Simulation summary

Calculations on the reaction Zn(C2H5)* + RhF6* → Zn(C2H5)F* + RhF5* on Rh(111) with harmonic transition-state theory on optB88-vdW//rev-vdW-DF2 (remark: the same calculation in rev-vdW-DF2 missed its lab check on barriers; the saddle is only one stage's, and another may be higher; a lower minimum than the products' lies just after the saddle; DFT didn't follow the whole path) yield a log10 kb (s⁻¹ per site, unit coverages) at 300 °C of 1.4.
Calculations on the reaction CH3CH(CH3)C(CH3)CH3* → CH3C(CH3)C(CH3)CH3* + H* on Ru(10-11) with harmonic transition-state theory on optB88-vdW//rev-vdW-DF2 (remark: the same calculation in rev-vdW-DF2 missed its lab check on barriers) yield a log10 kb (s⁻¹ per site, unit coverages) at 300 °C of 7.0.
With harmonic transition-state theory on optB88-vdW//rev-vdW-DF2, we obtain for *Al(CH3)3Br → *Al(CH3)3 + *Br over Mo(110) (remark: the same calculation in rev-vdW-DF2 missed its lab check on barriers; the path may rise further; only an estimate, as no saddle converged; further bonds break past the saddle) a log10 kb (s⁻¹ per site, unit coverages) at 300 °C of 4.5.
Calculations on Si2H6* → SiH3SiH2* + H* on Si-terminated C54-TiSi2(111) with 10.3 Cl/nm² preadsorbed (in-plane cell area 1.36 nm²) with harmonic transition-state theory on r2SCAN+rVV10//rev-vdW-DF2 (remark: the same calculation in rev-vdW-DF2 missed its lab check on clean surfaces' barriers; the surface itself rearranges; the layer rearranges into a lower form than its reference; an adsorbed state may be short-lived; the layer rearranges into a higher form than its reference, and a lower one may exist; the layer has a lower arrangement that the search missed; the barrier may be too high, as the path starts above the reactants' lowest state; counts from the reactant's rearranged layer; the top may be too high, as its layer is in a higher form than the reactant's; may include a further rebuilding of the surface) yield a log10 kb (s⁻¹ per site, unit coverages) at 300 °C of -4.4.